Simulation summary

| formula | system | method | remark | quadrupole coupling C_Q of ¹¹⁵In [MHz] |
|---|---|---|---|---|
| amorphous In-Zn oxide (In:Zn = 2:1) | In atom (bonded to 5 O at 2.03 to 2.41 Å), defect-free, quenched sample 5 | r²SCAN with semicore states | such values missed their lab check, which had only other elements; a learned potential made the glass | -219 |